Within r2SCAN+rVV10, a free-standing HfO2 slab (parent phase: polar orthorhombic Pca21, orientation: (101), cation layers: 12) (polar c axis, 1 O²⁻ moved from the negative face to the positive face per 1×2 surface supercell of 73 Å²) (remark: not checked against measurements) is found to have a mean cation Bader charge in cation layer 1 (counted from the polarization's positive face) of 2.56 e, a mean cation Bader charge in cation layer 2 (counted from the polarization's positive face) of 2.64 e, a mean cation Bader charge in cation layer 3 (counted from the polarization's positive face) of 2.65 e, a mean cation Bader charge in cation layer 4 (counted from the polarization's positive face) of 2.66 e, a mean cation Bader charge in cation layer 5 (counted from the polarization's positive face) of 2.66 e and a mean cation Bader charge in cation layer 6 (counted from the polarization's positive face) of 2.66 e.